| formula | space group | theory | result |
|---|---|---|---|
| Ba2Pt3Ag6Cd8 | R-3m | r2SCAN-L | crystal density 9.61 g cm⁻³; density of states at the Fermi energy 0.49 per eV per atom |
| MnBe2P2 | P42/nmc | r²SCAN | crystal density 2.94 g cm⁻³; energy relative to the most stable decomposition products 13 meV/atom; cohesive energy 3.91 eV per atom |